crystal, symmetry, system, method, remark, energy of substitution [eV]
Pb6 S2 Se3 Te1, "Pm, no. 6", "point defect Ge_Pb (site 5 of 6), 1 out of 12", PBEsol, -, 0.79
Cu3 O4 Sr1, "Cmmm, no. 65", "point defect Sb_Cu (site 1 of 2), 1 out of 12", SevenNet-l3i5 (machine-learned potential), -, -0.71
MAX-phase Ta2GaC, -, "point defect Re_Ta, 1 out of 16", HSE06, -, 1.87
Ir1 Nb2 Pd1 Si2, "Pmc2_1, no. 26", "point defect Zn_Si (site 1 of 2), 1 out of 8", HSE06, -, 1.76
KGeTe3, P-1, "Sr substituting for K, 1 in 6", HSE06, doubtful: it includes the strain energy of another functional's geometry, -0.70
Ta3Cu, Pm-3n, "Nb substituting for Ta, 1 in 24", r2SCAN-L, doubtful: it includes the strain energy of another functional's geometry, -0.10
Ge3N4, P31c, "Rh substituting for Ge (site 2 of 2), 1 in 12", HSE06, -, 4.23
SrFe2PAs, I4mm, "Pb substituting for As, 1 in 5", HSE06, -, 2.65